Ga2CoMg (I4/mmm, #139) by r2SCAN+rVV10 → hyperbolic bandwidth 0.00 eV, CIE 1976 a,b chroma 6, perceptual lightness L* 76, a* (+ red, − green) 2, CIELAB b* -5, plasma energy (minimum over polarisation directions) 3.29 eV